1. ZnCdSeTe [R3m]: DFT (PBEsol) lattice constant a 4.300 Å, lattice constant c 21.03 Å, density 5.688 g/cm³, mean distance to the nearest neighbour 2.537 Å
2. CsBrF6 [R-3m], +0.75% biaxial strain in the (11-20) plane: HSE06 hybrid DFT lattice constant a 5.929 Å, lattice constant c 16.27 Å, density 3.308 g/cm³, mean distance to the nearest neighbour 2.048 Å, shortest distance from Cs to its first shell of neighbours 3.354 Å, longest distance from Cs to its first shell of neighbours 3.397 Å